We ran r2SCAN ΔSCF on an O atom (neighbours Ga at 1.99 Å (which has 5 O), In at 2.06 Å (4 O), In at 2.07 Å (5 O); 3.16 Å from the defect) at an O vacancy (charge 0; the missing O was bonded to 2 In, 1 Ga and 1 Zn; nearest metals Zn at 1.8 Å, In at 1.9 Å, In at 2.7 Å, Ga at 3.3 Å and Ga at 3.5 Å) in InGaZnO<sub>4</sub> (amorphous, quench rate = 270 K/ps) (remark: not checked against measurements; a learned potential made the glass; includes a lasting rearrangement of the glass) and found that its XPS chemical shift ΔE<sub>b</sub> of the O 1s level relative to its mean in the defect-free film is -0.10 eV.